Computed values

Calculations on F at the O position complexed with Al at the Si position in hafnon (hafnium(IV) silicate) (charge +1, spin 1/2, about C1 symmetry, nucleus: Hf with 8 O at 2.05 to 2.29 Å, 2.2 Å from the atom with the most spin) with hybrid DFT (HSE06) (remark: the isotropic part lacks core polarization) yield an A_iso(¹⁷⁷Hf) of -14.0 MHz and a ¹⁷⁷Hf dipolar HFC A_dip (A∥ = A_iso + 2A_dip) of -0.77 MHz. Calculations on N diffusion along the Σ5 (001) twist grain boundary in bcc Mo with RPBE (remark: the same calculation in r2SCAN missed its lab check) yield a sum of migration energy along [310] and any defect formation energy of 1.57 eV, a sum of migration energy along [-130] and any defect formation energy of 1.57 eV, an activation energy difference relative to bulk diffusion, along the easiest direction of 0.89 eV and an activation energy in the easiest direction minus the bulk value, plus the segregation energy of -1.54 eV. Calculations on Tc at the Mg position in periclase (magnesium monoxide) (charge -1, atom: Mg with 6 O at 1.98 to 2.11 Å, 4.2 Å from the defect) with HSE06 ΔSCF on r2SCAN geometries (remark: such values missed their lab check, which had only other elements; the frozen core may make Mg's shifts 10 to 20% too large) yield a change in magnesium 2p binding energy from its perfect-crystal value of -0.52 eV. Calculations on the gas-phase dissociative electron attachment e⁻ + MoCpH(CO) → MoH(CO) + Cp⁻ with CCSD(T)//ωB97X-D3(BJ) (remark: not checked against measurements; some of this molecule's thresholds have a large triples correction) yield an Eth (thermochemical, 0 K) of 2.44 eV. With r2SCAN-D4/SMD//B3LYP-D4 with no outer waters, we obtain for the reaction [ReO3(OH)(H2O)] + C2H4O2 ⇌ [ReO3(C2H4O2)(OH)] + H2O in aqueous solution (ligand, in any protonation state: acetate) (remark: not checked against measurements, and ωB97M-V/SMD's mean absolute error on binding constants is 9.3 log units) a log10 equilibrium constant (25 °C) of -1.9. With DD-RSH-CAM, we obtain for a Fe interstitial defect in Al7BN8 (#8) (alloy with an ordered atomic arrangement) (remark: a lower state may be missing; this method missed its lab check) a max. stable charge state q of 3 e. Calculations on an untwisted (0°) GaS bilayer with AbbA BccB interlayer registry (compressed along the stacking direction at 2 GPa, stacking written bottom first, anions in caps) with optB86b-vdW (remark: not checked against measurements) yield a calculated band gap Eg of 1.94 eV. With r2SCAN+rVV10, we obtain for a top Ni atom (originally bonded to 5 F) carrying 1 Me2amd (the surface has 1 F fewer; Me2amd = N,N'-dimethylacetamidinate) on NiF2 (110) surface (in-plane supercell area: 1.20 nm2) a Ni Bader charge of 1.41 e, a total Bader charge on the ligands of -0.42 e, an outward relaxation of the Ni atom of 0.06 angstrom, a shortest Ni–surface bond length of 2.01 angstrom and a number of bonds anchoring the nickel atom to the surface that remain of 5. With DFT (r2SCAN), we obtain for an added Rh atom in TaB2 (P6/mmm) (having taken the site of one B, which it pushed off) a magnetic moment on the Rh atom of 0 μ_B, a relaxation volume ΔV_rel of 24.2 Å3 and a minimum Rh-B distance of 1.99 angstrom. With ωB97M-V/SMD//B3LYP-D4, we obtain for the reaction of the HF2⁻ anion with Ge(OH)F2–SiH3 (model compound for SiGe) that cleaves the Ge–Si linkage in water (microsolvated by 3 extra waters, 1 mol/L etchant, associative route, not the most favorable path found) (remark: this method missed its lab check; rough, as a constrained structure stands in for a saddle; ωB97M-V's barriers for Ge and SiGe are far above those from measured etch rates) an activation free energy at 25 °C (largest rise from the reactants or any earlier minimum) of 158.4 kJ/mol. Calculations on gaseous V(SiH2ClO)Cl4 with ωB97X-D3(BJ) yield an electric dipole moment of 1.93 D. With r2SCAN+rVV10, we obtain for a cluster of 5 Sb atoms on a single layer of 1T-PtSe2 (most favorable stacked or standing-up configuration) a minimum Sb-Sb interatomic distance in the cluster of 2.83 angstrom, a d_min to surface Se of 2.76 angstrom, a net atomic charge summed over the cluster, Bader method of 0.40 e, a cluster net spin magnetic moment from Hirshfeld analysis of 0.3 μ_B and an adhesion energy relative to the free cluster frozen in its supported geometry (positive = bound) of 1.07 eV. With DFT (r2SCAN), we obtain for P on Si's site next to interstitial H in 3C-SiC (F-43m) (3C polytype, charge 0, C3v symmetry, local vibrational mode: the 3rd highest of 4 found about its light atoms, mostly of atoms other than the defect's H and P, 2-fold degenerate, in a phonon gap) (remark: its lab check passed, but had no case like this; the defect has a further local mode, which wasn't calculated) a harmonic frequency ω of 716 cm-1. Calculations on a Ga-site vacancy complexed with Si at the Ga position in zinc-blende gallium monophosphide (charge 0, spin 1, about Cs symmetry, nucleus: P with 3 Ga at 2.35 Å, with the most spin, mean of 2 alike) with r2SCAN on HSE06 geometries (remark: the isotropic part lacks core polarization) yield a ³¹P Fermi contact hyperfine constant of 257 MHz and a ³¹P dipolar HFC A_dip (A∥ = A_iso + 2A_dip) of 93.2 MHz. Calculations on the reaction Ir(EtCp)(cod)* → Ir(EtCp)* + cod* on Ir(211) precovered with 7.7 O per nm² (1.82 nm² cell, cod: 1,5-cyclooctadiene) with harmonic transition-state theory on rev-vdW-DF2 (remark: this method missed its lab check on clean surfaces' barriers; may be too fast, as any rise to the separated fragments isn't counted) yield a log10 kf(200 °C) in s⁻¹ of -1.1, a log10 kf(300 °C) in s⁻¹ of 1.6 and a log10 kf(400 °C) in s⁻¹ of 3.4. With PBE0-D3(BJ)/SMD//B3LYP-D4, we obtain for the aqueous cleavage of the Si-Si bond of SiH3-SiH3 (a cluster model of silicon) by F⁻ (1 further explicit water, etchant at 1 mol/L, associative path) (remark: this method missed its lab check; rough, as its top isn't a saddle; with so few waters the barrier may be far off) an activation free energy at 25 °C (largest rise from the reactants or any earlier minimum) of 58.1 kJ/mol and a log10 of the pseudo-first-order Eyring rate constant per bond in s⁻¹ at 25 °C and 1 mol/L etchant of 2.6. With r2SCAN ΔSCF on r2SCAN+rVV10 geometries, we obtain for a surface Hf atom (bonded to 6 O, and to O of the adsorbate; 2.0 Å below the adsorbate-free surface's top heavy atom) beside reacted COS (turned into CHO2S (with OH from the slab, on Hf)) on hydroxylated m-HfO2(-111) with terminal and bridging OH coverages of 2.3 and 2.3 nm⁻² (areal coverage of 0.76 per square nanometer) (remark: its lab check passed, but had no case like this; other products may be lower; less sure for a transition metal in a compound) a Hf 4f7/2 BE shift from the substrate signal of 0.18 eV, a ΔBE_initial(Hf 4f7/2) vs. substrate peak of 0.13 eV and a screening component of the substrate-referenced hafnium 4f7/2 binding-energy shift of 0.05 eV. With r2SCAN on HSE06 geometries, we obtain for Mg at a substitutional site complexed with As at a substitutional site in diamond (carbon) (charge 0, spin 1/2, about C3v symmetry, nucleus: C with 4 C at 1.49 to 1.55 Å, 4.84 Å from the atom with the most spin, mean of 3 alike) (remark: in a test radical the isotropic part was over 25% off the all-electron value) an isotropic HFCC for ¹³C of 5.48 MHz and a dipolar part of the ¹³C hyperfine interaction, (A∥ − A_iso)/2 of 0.93 MHz. Calculations on Zn diffusion by exchange with a vacancy in vanadium aluminium carbide (V2AlC) (#194) (substituting for Al, as a complex with a vacant Al site) with DFT (r2SCAN) (remark: not checked against measurements) yield a solute–vacancy binding energy (positive = attractive) of -0.05 eV. With optB88-vdW//rev-vdW-DF2, we obtain for HCOOH adsorbed on Ru(10-15) precovered with 8.9 CO per nm² (1.35 nm² cell) (remark: the same calculation in rev-vdW-DF2 missed its lab check on clean surfaces; the layer rearranges into a higher form than its reference, and a lower one may exist; the search may have missed a lower arrangement of the layer) a ΔE_ads (negative for stable adsorption) of -0.88 eV. With r2SCAN+rVV10, we obtain for the surface formed by adsorbing HBr on bare rutile TiO2(110) at an areal density of 5.2 nm⁻² (in-plane supercell area: 1.15 nm2) (remark: a rebuilt layer, which a real surface needn't reach; sensitive to the slab's thickness) a mean QTAIM (Bader) atomic charge of added Br bonded to 1 Ti of -0.54 e and a d(Br-Ti), mean for added Br bonded to 1 Ti of 2.580 angstrom. Calculations on gaseous Ti(NEt2)4⁻ (doublet, anion of: tetrakis(diethylamido)titanium) with ωB97X-D3(BJ) yield a Hirshfeld partial charge on titanium of 0.41 e, a Hirshfeld charge on each diethylamido ligand of -0.35 e, a Hirshfeld atomic spin population of titanium of 0.88 and a Hirshfeld spin population on each diethylamido ligand of 0.03. With RPBE//r2SCAN+rVV10, we obtain for the ligand transfer Cl* + Al(CH3)3 → CH3* + AlCl(CH3)2, which hands CH3 to a top Cu atom (originally bonded to 3 Cl) on CuCl(110) (1.60 nm² cell) (remark: not checked against measurements; the whole slab distorted, so it may not be the real surface) an energy of the most strongly bound state found relative to the separated reactants of 0.17 eV. With DFT (r2SCAN), we obtain for Al on Ge's site next to interstitial H in rutile GeO2 (P42/mnm) (charge 0, C1 symmetry, local vibrational mode: the highest of 4, mainly a stretch of O-H) a H→D isotope shift of the defect's harmonic vibrational frequency of -923.0 cm-1, a harmonic H/D frequency ratio with the defect's H replaced by D of 1.374 and a ¹⁶O → ¹⁸O isotope shift of the harmonic frequency for an O atom 0.98 Å from the defect H atom of -10.8 cm-1. With DFT (r2SCAN), we obtain for a Zn atom (bonded to 4 O; 2.62 Å from the defect) at interstitial H (charge -1; as a hydroxyl; nearest metals Ga at 2.5 Å, Zn at 2.6 Å, Ga at 2.7 Å, Zn at 2.8 Å and Ga at 3.0 Å) in a-Ga-Zn-O (cation ratio Ga:Zn = 5:1) (remark: not checked against measurements; a learned potential made the glass; metals trap two of the electrons; without the cell's charged background, about 0.2 eV higher per unit of positive charge; with the core hole its sign may differ) a Zn 1s binding energy shift in the initial-state approximation, relative to the Zn mean in the pristine film of 0.28 eV and an initial-state ΔBE(Zn 1s) vs. the same atom without the defect of 0.20 eV. Calculations on the reaction SiH2(SiH3)-SiH3 + HF (Si-Si cleavage, aqueous, Si cluster model) (1 extra explicit H2O, 1 M etchant, associative mechanism) with DLPNO-CCSD(T)/CBS//B3LYP-D4 plus ωB97M-V/SMD solvation (remark: this method missed its lab check; a structure keeps a stray imaginary mode) yield a Gibbs free energy of the intermediate (adduct) relative to the separated reactants at 25 °C of 148.9 kJ/mol. Calculations on SiH3SiH2 adsorbed on Ru/Si-terminated CsCl-type RuSi(110) precovered with 7.2 Cl per nm² (0.97 nm² cell) with optB88-vdW//rev-vdW-DF2 (remark: the same calculation in rev-vdW-DF2 missed its lab check on clean surfaces; the surface itself rearranges; an adsorbate has partly split; a bond is so stretched that an adsorbate may be little more than its pieces; an adsorbed state may be short-lived; the clean surface was searched harder than the layer) yield an adsorption energy relative to that on the clean surface (positive = destabilized) of 1.05 eV. Calculations on an In atom (bonded to 6 O; 2.69 Å from the defect) at interstitial H (charge -1; as a hydroxyl; nearest metals In at 2.4 Å, In at 2.7 Å, In at 2.7 Å, In at 2.8 Å and Zn at 2.8 Å) in amorphous In-Zn oxide (In:Zn = 2:1) with DFT (r2SCAN) (remark: not checked against measurements; a learned potential made the glass; the structure isn't a minimum in HSE06; it may ionize in a larger cell; metals trap two of the electrons, and in HSE06 such forms are almost never as stable as charge +1; without the cell's charged background, about 0.2 eV higher per unit of positive charge; with the core hole its sign may differ) yield an In 1s binding energy shift in the initial-state approximation, relative to the In mean in the pristine film of 0.31 eV and an initial-state ΔBE(In 1s) vs. the same atom without the defect of 0.11 eV. With hybrid DFT (HSE06), we obtain for a H interstitial defect complexed with P at the Si position in low quartz (silicon(IV) oxide) (spin magnetic moments of 0 and 1 μB in charge states +2 and +1, respectively) (remark: it has rearranged away from the named sites; one charge is never the lowest (negative U); the pair isn't bound at some charges; the carrier changes its orbital on the way; one vibration describes it poorly; such barriers missed their lab check, and real ones can be far lower) a classical barrier to hole trapping by the defect in charge state +1, from configuration-coordinate curves of 0.16 eV. With DFT (r2SCAN), we obtain for a Zn atom (bonded to 4 O at 1.96 to 2.04 Å) in a-Ga-Zn-O (cation ratio Ga:Zn = 1:2) (sample 5, generated by quenching, no defect introduced) (remark: such values missed their lab check; a learned potential made the glass) a QCC C_Q for Zn-67 of 23.5 MHz and an asymmetry ηQ of the quadrupole coupling tensor of 0.23. With PBE0-D3(BJ) on r2SCAN+rVV10 geometries, we obtain for the reaction Si-N + CH3OH → Si-OCH3 + H-N of one molecule with one Si-N bond in a-SiBCN (8 at.% H, Si28B24N54C8H10 supercell) (at one 1.77 Å bond picked for a low transition state, with the attacked Si bonded to 3 N and 1 C, and the leaving N to 1 H, 1 B and 1 Si at angles of 108° and 146° to the bond) (remark: the glass is a bond-switching model; this glass's gap and easiest reactions may be those of defects) a calculated HOMO–LUMO gap at Γ of the initial molecule-free cell of 4.09 eV, a calculated zone-centre energy gap of the cell before the neighbouring molecule reacts of 4.13 eV, a calculated zone-center band gap of the transition-state supercell of 4.08 eV and a calculated supercell band gap at Γ in the product state of 4.11 eV. With LAK on r2SCAN geometries, we obtain for a Ga atom (bonded to 5 O; to 4 O without the defect; 3.17 Å from the defect) at an O vacancy (charge +2; the missing O was bonded to 1 Ga and 2 Zn; nearest metals Zn at 2.1 Å, Ga at 2.1 Å, Zn at 2.9 Å, In at 2.9 Å and Ga at 3.1 Å) in amorphous InGaZnO4 cooled from the melt at 3 K/ps (remark: such values missed their lab check; a learned potential made the glass; includes a lasting rearrangement of the glass) a gallium-71 quadrupolar coupling C_Q of 19.5 MHz.